| Compound | Space group | Functional | Magnetization M [μ_B/atom] |
|---|---|---|---|
| GdRb3I6 | P21/c | GGA-PBE | 0.70 |
| Mn2PbO4 | P-1 | r2SCAN+U+rVV10 | 0.00 |